| compound | system | theory | remark | Fermi level above the amorphous InGaZnO4 VBM at which charge states 0 and -1 have equal formation energy [eV] |
|---|---|---|---|---|
| interstitial oxygen near the interface between amorphous SiO2 and the underlying amorphous InGaZnO4 | depth of 3.7 Å in amorphous InGaZnO4 from interface 1, 1 O neighbor(s) in charge state +2, 2 Ga and 1 In neighbor(s) in charge state -2 | r2SCAN | one site in one model; a metastable level in HSE06; the glass itself may hold the carrier; the defect moves or rebonds away from this site; its depth differs with its charge; the same calculation in HSE06 missed its lab check | 1.19 |